[r2SCAN+rVV10] orthorhombic Ba2 Cd1 P2 (Cmc21, no. 36): E(VB) − E(VB−1) = 0.14 eV
[DFT (r2SCAN)] orthorhombic Am1 La1 O7 Zr2 (Imma, no. 74): conduction-band effective mass = 21.00 m_e
[DFT (r2SCAN)] triclinic Al1 Au6 Mg2 Zn1 (P-1, no. 2): density of states at the Fermi level = 0.26 per eV per atom
[DFT (r2SCAN)] SrPtCuIn5 (Imm2): density of states at the Fermi level = 0.30 per eV per atom
[r2SCAN+rVV10] hexagonal Fr3 P1 (P63/mmc, no. 194): average volume of francium atoms by Bader partitioning = 47.1 Å³, average volume of phosphorus atoms by Bader partitioning = 50.6 Å³
[DFT (r2SCAN)] orthorhombic Ga4 La1 Na1 S8 (Fddd, no. 70): bulk modulus B0 = 40 GPa
[r2SCAN+rVV10] monoclinic Ag1 Bi1 Br6 Li2 (C2, no. 5): energy above the convex hull = 6 meV per atom, crystal binding energy relative to isolated atoms = 2.89 eV per atom, density ρ = 4.98 g/cm³, ΔEf with SOC = -1.062 eV per atom
[DFT (r2SCAN)] orthorhombic As1 Ca2 Rh2 (Fdd2, no. 43): plasma energy = 2.02 eV, r.m.s. Fermi speed = 3.25 ×10⁵ m/s, figure of merit ρ0λ = 42.8 ×10⁻¹⁶ Ω m², ωp,min = 1.72 eV, maximum Drude plasma frequency = 2.44 eV, best-axis ρλ = 30.1 ×10⁻¹⁶ Ω m²
[r2SCAN+rVV10] triclinic C28H28Cl6Fe2N4O2S2 (P-1, no. 2): DOS effective mass md* of the conduction band = 9.8 m_e, effective density of states for electrons at T = 300 K = 7.7e+20 per cm³, splitting between the lowest and second-lowest conduction bands = 0.03 eV, hole DOS effective mass = 32 m_e, effective density of states for holes at T = 300 K = 4.5e+21 per cm³, E(VB) − E(VB−1) = 0.00 eV
[DFT (r2SCAN)] LaTiOsO6 (P312): magnetization M = 0.00 Bohr magnetons per atom
[r2SCAN+rVV10] trigonal In2 Mg2 Te5 (P-3m1, no. 164): In–Te nearest-neighbor distance = 2.71 Å, Mg–Te nearest-neighbor distance = 2.89 Å
[DFT (r2SCAN)] tetragonal Ag3 Ga4 Mg1 Sr2 (P-4m2, no. 115): number of 4d electrons per silver atom in filled states = 9.7, barycentre of the filled part of the Ag 4d band referenced to the Fermi energy = -5.20 eV, number of 4s electrons per gallium atom in filled states = 1.5, barycentre of the filled part of the Ga 4s band referenced to the Fermi energy = -6.07 eV, number of 4p electrons per gallium atom in filled states = 2.7, barycentre of the filled part of the Ga 4p band referenced to the Fermi energy = -2.11 eV
[r2SCAN+rVV10] cubic Cl8 Ga1 In5 (F-43m, no. 216): E(VB) − E(VB−1) = 0.00 eV
[r2SCAN with spin–orbit coupling] Li2CaSnF8 (I-4): r2SCAN+SOC band gap = 5.79 eV
[r2SCAN+U] trigonal Ba3 O9 U2 V1 (P-3m1, no. 164): average volume of barium atoms by Bader partitioning = 23.5 Å³, average volume of uranium atoms by Bader partitioning = 14.8 Å³, average volume of vanadium atoms by Bader partitioning = 9.5 Å³, average volume of oxygen atoms by Bader partitioning = 14.0 Å³
[DFT (r2SCAN)] orthorhombic Ni3 Pt3 Sc2 (Pmmm, no. 47): ρλ along the worst axis = 20.1 ×10⁻¹⁶ Ω m², spin polarization of the current = -7 %
[hybrid DFT (HSE06)] gammaII-Li2FeSiO4: calculated min. direct gap = 3.74 eV
[DFT (r2SCAN)] trigonal Cl9 Li1 Mn2 Rb3 (P-3m1, no. 164): site-averaged Mn spin moment (incl. induced contributions) = 4.49 μ_B
[DFT (r2SCAN)] BaMgZnAl2 (Imm2): optical dielectric constant (real part, 633 nm) = -1.8, imaginary dielectric function ε2(633 nm) = 24
[r2SCAN+rVV10] HfZrSeS5 (Pm): energy above the convex hull = 10 meV per atom, crystal binding energy relative to isolated atoms = 5.23 eV per atom, density ρ = 4.96 g/cm³, ΔEf with SOC = -1.385 eV per atom
[DFT (r2SCAN)] B2 LiAu: ΔHf = -0.53 eV per atom
[DFT (r2SCAN)] monoclinic Ga2 Sn5 Sr5 (C2/m, no. 12): average net Bader charge per Sr atom = 1.36 e, average net Bader charge per Ga atom = -0.56 e, average net Bader charge per Sn atom = -1.14 e
[DFT (r2SCAN)] NaLi3Si6 (Pnma): second-order elastic constant C11 = 95.7 GPa, second-order elastic constant C12 = 25.6 GPa, second-order elastic constant C13 = 19.7 GPa, second-order elastic constant C22 = 143 GPa, second-order elastic constant C23 = 25.7 GPa, second-order elastic constant C33 = 110 GPa
[DFT (r2SCAN)] orthorhombic Au1 Ga1 Zn4 (Imma, no. 74): imaginary dielectric function ε2 (interband only) at 0.5 eV = 133, imaginary dielectric function ε2 (interband only) at 0.75 eV = 80, imaginary dielectric function ε2 (interband only) at 1 eV = 61, imaginary dielectric function ε2 (interband only) at 1.25 eV = 33, imaginary dielectric function ε2 (interband only) at 1.5 eV = 25, imaginary dielectric function ε2 (interband only) at 2 eV = 32
[DFT (r2SCAN)] rhombohedral Cu8 Mg3 Y1 (R3m, no. 160): optical dielectric constant (real part, 633 nm) = -13, imaginary dielectric function ε2(633 nm) = 12
[r2SCAN+rVV10] orthorhombic Bi1 F1 S1 (Pnma, no. 62): me*[010] = 0.28 m_e, a-axis electron effective mass = 0.45 m_e, electron effective mass along c = 1.5 m_e
[hybrid DFT (HSE06)] RbBiCo2Cl8 (R-3): largest absolute integrated magnetization in any Co atomic sphere = 2.56 μ_B
[DFT (r2SCAN)] orthorhombic B2 Cu1 Rh3 (Ibam, no. 72): R(450 nm) = 46 %, R(550 nm) = 51 %, R(633 nm) = 56 %, R(650 nm) = 57 %
[DFT (r2SCAN)] monoclinic In2 Ir1 La8 (C2/m, no. 12): 400–700 nm absorption cross section per volume of a sphere in water in the small-particle limit = 16 μm²/μm³, 700–1350 nm absorption cross section per volume of a sphere in water in the small-particle limit = 4.3 μm²/μm³
[DFT (r2SCAN)] trigonal Cd1 O6 Te1 Th1 (P-31c, no. 163): conduction-band effective mass = 0.58 m_e
[r2SCAN+U] cubic Cr1 F6 Y1 (Fm-3m, no. 225): number of 4d electrons per yttrium atom in filled states = 0.9, centroid of the occupied Y 4d PDOS (E_VBM = 0) = -4.09 eV, number of 3d electrons per chromium atom in filled states = 3.8, centroid of the occupied Cr 3d PDOS (E_VBM = 0) = -2.01 eV, number of 2p electrons per fluorine atom in filled states = 5.6, centroid of the occupied F 2p PDOS (E_VBM = 0) = -3.53 eV
[DFT (r2SCAN)] Sr5Pd2Ag2 (Cmce): average net Bader charge per Sr atom = 1.26 e, average net Bader charge per Pd atom = -1.70 e, average net Bader charge per Ag atom = -1.46 e